r²SCANh gives Zn16Mg7GeS24 [Pm, monoclinic] a calculated fundamental gap including spin–orbit effects of 2.59 eV, a D_calc of 3.43 g/cm^3 and an E_compound − E_competing phases of 44 meV atom⁻¹. r²SCANh predicts that Al15Si8SbSe8 [C2, monoclinic] has a calculated fundamental gap including spin–orbit effects of 1.41 eV, a D_calc of 3.05 g/cm^3 and an E_compound − E_competing phases of 134 meV atom⁻¹.